DFT results

amorphous SiO₂ surface model (OH coverage = 4.1 nm⁻²), band of the Si-O stretch of O bonded to Mo and Si (mixed with the antisymmetric Mo-O stretch of O bonded to Mo and Si; one mode per cell) at the reacting site after the step O-H* + O-MoOCl3* → (O)2MoOCl2* + HCl (earlier: MoOCl4 binds at O-H and loses Cl as HCl), cell area 1.5 nm² | DFT (PBEsol) (remark: not checked against measurements; one small patch, and a learned potential made the glass; another conformer than in r2SCAN+rVV10; the product may have lower forms; rough, from few k-points) | integrated IR absorption intensity per cell, summed over both in-plane polarisations 610 km/mol